Simulation summary

Compound & Functional & Result \\
\hline
TiC/HfO2/SiO2 heterostructure (t_HfO2 = 1.8 nm, t_SiO2 = 0.7 nm) containing 3 O-plane N, 4 contact-plane Al and 1 second-plane B & our DFT code (PBE) & transistor threshold voltage VTH 0.0929 V; base-10 logarithm of the gate leakage current density -2.99 A/cm²; effective workfunction 4.30 eV; work of separation (WoS) 5.76 J/m^2 \\
HfN on 1.8 nm HfO2 and 0.5 nm SiO2, cap plane with 1 Sr, oxygen plane with 3 N & our DFT code (r2SCAN) & transistor threshold voltage VTH 0.540 V; base-10 logarithm of the gate leakage current density -3.93 A/cm²; effective workfunction 4.73 eV \\
TiN/HfO2 (2.1 nm)/SiO2 (0.5 nm) stack with 1 Y in the cap plane, 3 N in the O plane and 4 Hf in the contact plane & VASP (PBE) & transistor threshold voltage VTH -0.0778 V; base-10 logarithm of the gate leakage current density -2.40 A/cm²; channel charge density 14.2 10¹²/cm²; effective workfunction 4.12 eV \\
HKMG stack (MoC gate, 2.8 nm HfO2 HK, 0.4 nm SiO2 IL, O plane containing 1 F) & our DFT code (LDA) & transistor threshold voltage VTH -0.252 V; base-10 logarithm of the gate leakage current density -3.96 A/cm²; effective workfunction 3.95 eV; work of separation (WoS) 2.27 J/m^2 \\
TaC/HfO2 (1.8 nm)/SiO2 (0.5 nm) with 3 N in the oxygen plane and 4 Hf in the contact plane & our DFT code (PBE) & transistor threshold voltage VTH -0.327 V; base-10 logarithm of the gate leakage current density -0.187 A/cm²; channel charge density 20.3 10¹²/cm²; effective workfunction 3.87 eV; work of separation (WoS) 7.61 J/m^2 \\